First-principles data

Compound; Case; Functional; Remark; Result
Ga vacancy near the interface of Al2O3 on GaN(0001); GaN (0001) Ga-face against Al2O3, interface 1, 6.1 Å into GaN, site bonded to 4 N; HSE06; "one site in one model; not converged with the cell's size; this method missed its lab check"; "transition level above valence band of GaN (-2/-3) 2.03 eV; transition level below conduction band of GaN (-2/-3) 1.18 eV; transition level above valence band of amorphous Al2O3 (-2/-3) 2.40 eV; transition level below conduction band of amorphous Al2O3 (-2/-3) 3.03 eV"
O vacancy close to the SiO2/GaN interface for the two polar orientations of GaN; 5.8 Å into amorphous SiO2 from interface 1 (Ga face, (0001), of GaN), site bonded to 2 Si; r2SCAN; "one site in one model; not converged with the cell's size; the same calculation in HSE06 missed its lab check"; transition level above valence band of GaN (+2/0) 1.78 eV